Relaxed structures from a DFT study of cleavage through a sheet of Fe on Mo sites in the (100) plane of Mo (Im-3m); 2.52 Fe per nm² or 1 per 4 primitive cells of the plane, neutral cell, cut between atomic planes 1.58 Å apart

They can include metastable forms, forms that only their symmetry keeps from distorting, and reference structures, such as a clean host or a free molecule. Many lattices were held, and may come from another functional. Learned potentials proposed many of the starting structures, and made any amorphous part.

A periodic cell of the crystal with a sheet of the guest (FeMo39, net moment 3.2 μB), relaxed in r2SCAN with its height free:
{"group": "P4/mmm", "cell": {"a": 6.303, "c": 15.716}, "sites": [["Fe", "1d", 0.5, 0.5, 0.5], ["Mo", "1b", 0, 0, 0.5], ["Mo", "2e", 0, 0.5, 0.5], ["Mo", "2g", 0, 0, 0.1003], ["Mo", "2g", 0, 0, 0.3], ["Mo", "2h", 0.5, 0.5, 0.1008], ["Mo", "2h", 0.5, 0.5, 0.3027], ["Mo", "4i", 0, 0.5, 0.1001], ["Mo", "4i", 0, 0.5, 0.3005], ["Mo", "4j", 0.25, 0.25, 0], ["Mo", "8r", 0.2495, 0.2495, 0.4004], ["Mo", "8r", 0.25, 0.25, 0.2005]]}
